amorphous WO3, reaction W-O + HF → W-F + H-O of one molecule with one W-O bond, at one 1.94 Å bond picked as typical, with the attacked W bonded to 6 O, and the leaving O to 2 W at an angle of 121° to the bond, with the molecule beside it, before it reacts by r²SCAN+rVV10 (remark: a learned potential made the glass; its cells are open ones, with large voids) → distance between the attacked W and the leaving O 1.94 angstrom, separation between the W under attack and the incoming molecule's F 3.46 angstrom, d(F_molecule–H_transferred) 0.94 angstrom, distance between the leaving O and the transferred H 3.12 angstrom